Calculated properties

DFT (PBEsol) predicts that Mg migration by the vacancy mechanism in cubic Y2O3 in Ia-3 (path: the lowest for long-range travel, on Y's site, paired with a vacancy of Y, charge -4) (remark: the pair may not be bound; a rival form or path lies close; not checked against measurements) has a pressure derivative of the migration barrier, dE_m/dP of -4.2 Å^3, a lowest slope of migration energy vs. tensile biaxial strain in the (001) plane among hop orientations of -36 meV/%, a strain derivative of the migration barrier for biaxial strain in the (001) plane (tensile positive), maximum over orientations of 186 meV/%, a min. dE_m/dε over orientations (uniaxial stress ∥ [110], tensile ε > 0) of -51 meV/% and a maximum strain derivative of the migration barrier over orientations, uniaxial stress along [110] (tensile strain positive) of 100 meV/%.